Calculations on VWP2 (space group P-3m1) with r2SCAN meta-GGA yield a frequency of the lowest Γ-point optical mode (negative values denote imaginary frequencies) of 200.2 cm-1, a ρab (phonon-limited, 300 K) of 28.26 micro-ohm cm, a 300 K lattice-scattering resistivity along c of 13.86 micro-ohm cm, an electron-phonon coupling parameter of 0.303 and an average distance an electron travels between collisions at 300 K of 6.718 nm.
Calculations on monoclinic AlGa2Te3 (space group C2/m, #12) (+1.2% axial strain in the [010] direction) with r2SCAN+D3(BJ) yield an elastic strain energy of 0.895 meV atom⁻¹ and a uniaxial normal stress (compression negative) of 0.761 GPa.